- Si0.5Ge0.5(100)-(2×1) with one H on each dimer atom, then O added at 1.6 per nm², recoil ejection of SiH from the surface, SiH kicked as a whole normal to and out of the surface, 2 Si-Ge and 1 Si-O bonds to the surface, Si lying 1.36 Å below the top atom, 1.22 nm² lateral cell, 0 K: r2SCAN molecular dynamics (remark: not checked against measurements; a weaker kick sends it skimming sideways, and might free it in the end) recoil energy threshold 11.2 eV, ratio of the recoil energy threshold to the removal energy with atoms held fixed 1.37
- LaSi2 (lanthanum disilicide) in I4_1/amd, disorder due to antisite defects, LRO parameter 0.74, ordered = 1, random = 0: GGA-PBEsol (remark: from only two cells; the lattice partly rebuilt itself on relaxing; a cell changed shape, which a film might not allow; not fully relaxed) RMS atomic displacement from lattice sites 0.92 angstrom, largest principal strain against the perfect crystal at equal volume, in any cell, uncertain by up to 2 points 5.3 %